Simulation summary

Within DFT (LDA), Ba2CuS3 (No. 71) is found to have a DOS near EF (about ±0.2 eV) of 0.106 states/eV per atom. Within rev-vdW-DF2, Ti3S4Se2 (P3m1) (on the lattice of Ge3S4Se2) is found to have a DOS near EF (about ±0.2 eV) of 0.229 states/eV per atom. Within PBEsol+SOC, DyRu2P2 (No. 139) is found to have a DOS near EF (about ±0.2 eV) of 1.161 states/eV per atom, a largest on-site spin moment of 4.520 μ_B and a largest single-atom μ_orb (magnitude) of 2.672 μ_B. Within N12, PtMnTe4 (P2/m) (remark: not the ground state) is found to have a DOS near EF (about ±0.2 eV) of 0.620 states/eV per atom, a spin polarization P close to the Fermi level of -20.74 % and a largest on-site spin moment of 2.985 μ_B. Y2Ir2In (No. 71) was studied in DFT (LDA), where its DOS near EF (about ±0.2 eV) equals 0.643 states/eV per atom. Within DFT-HSE06, Sc2TiN2 (No. 166) (at the lattice parameters of Sc2ZrN2) is found to have a DOS near EF (about ±0.2 eV) of 0.320 states/eV per atom. Within DFT-HSE06, Hf2TiSi6 (C222) is found to have a DOS near EF (about ±0.2 eV) of 0.308 states/eV per atom. Within BLYP, IrGe (No. 129) is found to have a DOS near EF (about ±0.2 eV) of 0.801 states/eV per atom and a Fermi velocity averaged over the Fermi surface of 4.214 10⁵ m/s. Ti3Cu (No. 123) was studied in LDA (VWN), where its DOS near EF (about ±0.2 eV) equals 0.932 states/eV per atom and its Fermi velocity averaged over the Fermi surface equals 2.113 10⁵ m/s. Within DFT-PBEsol, Nb4Ta3Mo2 (No. 164) (at the lattice parameters of Nb4W3Mo2) is found to have a DOS near EF (about ±0.2 eV) of 0.978 states/eV per atom. Within BLYP, Sr3MgO (No. 221) is found to have a DOS near EF (about ±0.2 eV) of 0.771 states/eV per atom. AgSn2 (I4/mcm) was studied in HISS, where its DOS near EF (about ±0.2 eV) equals 0.380 states/eV per atom. TaTiSi (No. 139) (at the lattice parameters of ZrTiSi) was studied in DFT-r2SCAN, where its DOS near EF (about ±0.2 eV) equals 0.642 states/eV per atom, its ħω_p,ab equals 4.126 eV, its ρ0λ averaged over transport directions equals 14.74 10⁻¹⁶ Ω m², its in-plane ρλ product equals 11.93 10⁻¹⁶ Ω m² and its out-of-plane (c-axis) ρλ product equals 27.90 10⁻¹⁶ Ω m². Zr6CdAg (Pm-3) was studied in r2SCAN+SOC, where its DOS near EF (about ±0.2 eV) equals 1.083 states/eV per atom. Within OFR2, In3N2As (No. 156) is found to have a DOS near EF (about ±0.2 eV) of 0.153 states/eV per atom. Pt2Te (No. 194) was studied in DFT-HSE06, where its DOS near EF (about ±0.2 eV) equals 0.402 states/eV per atom. B2 PdAl (No. 221) was studied in DFT-r2SCAN, where its DOS near EF (about ±0.2 eV) equals 0.301 states/eV per atom, its Fermi velocity averaged over the Fermi surface equals 10.94 10⁵ m/s, its GH equals 59.02 GPa, its VRH Young's modulus equals 158.9 GPa, its elastic modulus C11 equals 212.8 GPa and its elastic modulus C12 equals 152.5 GPa. Within DFT-HSE06, nickel disulphide (NiS2) (No. 164) is found to have a DOS near EF (about ±0.2 eV) of 0.301 states/eV per atom and a Fermi velocity averaged over the Fermi surface of 3.654 10⁵ m/s. Within r2SCAN+rVV10, Ge9C (R3m) (+1.6% uniaxial strain along [0001], other dimensions held) is found to have a DOS near EF (about ±0.2 eV) of 0.065 states/eV per atom, a strain-induced change in total energy of 3.055 meV atom⁻¹ and a uniaxial stress (+ tensile, − compressive) of 2.926 GPa. Within HISS+SOC, ScTiN (No. 187) (at the lattice parameters of ScZrN) is found to have a DOS near EF (about ±0.2 eV) of 0.366 states/eV per atom. Within DFT-PBEsol, La2Co4ZnGe3 (No. 115) is found to have a DOS near EF (about ±0.2 eV) of 0.933 states/eV per atom, a GH of 37.99 GPa, a VRH Young's modulus of 103.9 GPa, an elastic modulus C11 of 170.5 GPa, an elastic modulus C12 of 95.87 GPa and an elastic modulus C13 of 121.3 GPa. HfMo2C3 (No. 164) was studied in AM05, where its DOS near EF (about ±0.2 eV) equals 0.506 states/eV per atom. Within TPSS, TaNb3Se2 (P4mm) (-3% biaxial strain in the (001) plane) is found to have a DOS near EF (about ±0.2 eV) of 0.756 states/eV per atom. Pd2In3 (No. 164) was studied in r2SCAN+SOC, where its DOS near EF (about ±0.2 eV) equals 0.281 states/eV per atom. NbCoPtSi2 (I-4m2) was studied in r2SCAN+rVV10, where its DOS near EF (about ±0.2 eV) equals 0.727 states/eV per atom. MoCuPt (No. 107) was studied in DFT-HSE06, where its DOS near EF (about ±0.2 eV) equals 0.361 states/eV per atom and its Fermi velocity averaged over the Fermi surface equals 6.149 10⁵ m/s. CoNiCu4 (No. 123) was studied in DFT-HSE06, where its DOS near EF (about ±0.2 eV) equals 0.351 states/eV per atom, its spin polarization P close to the Fermi level equals -42.87 % and its largest on-site spin moment equals 2.290 μ_B. GaAlAsN (No. 156) was studied in DFT (LDA), where its DOS near EF (about ±0.2 eV) equals 0.077 states/eV per atom. Ti2MoSn (Cmcm) was studied in AM05, where its DOS near EF (about ±0.2 eV) equals 0.449 states/eV per atom. Within HISS, BaMgGa (P4/nmm) is found to have a DOS near EF (about ±0.2 eV) of 0.651 states/eV per atom. Within vdW-DF-C09, triniobium germanide (Nb3Ge) (No. 221) is found to have a DOS near EF (about ±0.2 eV) of 1.053 states/eV per atom and a Fermi velocity averaged over the Fermi surface of 3.556 10⁵ m/s. Within DFT-PBEsol, Ag2CoSn (No. 194) (at the lattice parameters of Mg2CoSn) is found to have a DOS near EF (about ±0.2 eV) of 0.880 states/eV per atom, a spin polarization P close to the Fermi level of -34.97 % and a largest on-site spin moment of 0.743 μ_B.